clean TiN(100) surface, one impact of a neutral 5 eV F atom, 0 K slab, normal-incidence trajectory whose line lies 1.08 Å from N at the top and 1.12 Å from Ti 0.2 Å under the top, taken at the projectile's force maximum by r2SCAN+rVV10 on r2SCAN geometries (remark: not checked against measurements; one trajectory, not a mean) -> potential energy relative to the slab at rest and the projectile at infinity 1.85 eV
Si(100)-(2×1) surface with all dimers doubly occupied by H (one per dimer atom), one impact of a neutral 50 eV Ar atom, incident at 75° from the normal, on a line that passes 1.98 Å from H 1.4 Å above the top and 1.01 Å from H 1.4 Å above the top, slab at 0 K, at the moment of the greatest force on the projectile by RPBE on r2SCAN geometries (remark: not checked against measurements; one trajectory, not a mean) -> potential energy relative to the slab at rest and the projectile at infinity 2.65 eV
α-cristobalite SiO2(101) with 4.9 single silanols per nm², after adding 2.5 HF per nm², one impact of a neutral 50 eV Ar atom, incident along the normal, aimed at a point 0.1 Å from the highest Si atom, on a line that passes 0.65 Å from F 0.4 Å above the top and 0.10 Å from Si 1.1 Å below the top, slab at 0 K, at the moment of the greatest force on the projectile by r2SCAN+rVV10 on r2SCAN geometries (remark: not checked against measurements; one trajectory, not a mean) -> potential energy relative to the slab at rest and the projectile at infinity 14.87 eV
F-bearing amorphous Al2O3, rearranged, one impact of a neutral 25 eV Ar atom, incident along the surface normal, impact point 0.1 Å from the centre of the widest gap among the topmost atoms, path 0.39 Å from Al at 1.4 Å below the top and 1.55 Å from O at 0.9 Å below the top, substrate at 0 K, snapshot at maximum force on the projectile by r2SCAN+rVV10 on r2SCAN geometries (remark: not checked against measurements; one trajectory, not a mean; a learned potential made the glass) -> potential energy relative to the slab at rest and the projectile at infinity 13.37 eV
Mo(110), with half a layer of O in threefold hollows (2×1), one impact of a neutral 35 eV Ar atom, incident along the normal, on a line that passes 0.97 Å from Mo 0.1 Å below the top and 1.70 Å from Mo at the top, slab at 0 K, at the moment of the greatest force on the projectile by RPBE on r2SCAN geometries (remark: not checked against measurements; one trajectory, not a mean) -> potential energy relative to the slab at rest and the projectile at infinity 19.51 eV
bare W(110), one impact of a neutral 5 eV Cl atom, incident along the normal, on a line that passes 0.87 Å from W at the top and 0.84 Å from W 2.1 Å below the top, slab at 0 K, at the moment of the greatest force on the projectile by PBEsol on r2SCAN geometries (remark: not checked against measurements; one trajectory, not a mean) -> potential energy relative to the slab at rest and the projectile at infinity 1.63 eV